First-principles data

- La3AlGa2O9 (space group P-3m1): GGA-PBE (remark: doubtful: the cell and its end members may not have kept one structure) mixing enthalpy with respect to Pm-3m LaAlO₃ and Pm-3m LaGaO₃ -0.389 meV/atom